DFT results

Crystal, Symmetry, System, Functional, ρλ perpendicular to the c-axis [10⁻¹⁶ Ω m²], c-axis resistivity–mean free path product [10⁻¹⁶ Ω m²]
Hf₂InS, No. 160, at the lattice parameters of Ti₂InS, PBEsol, 11.72, 34.30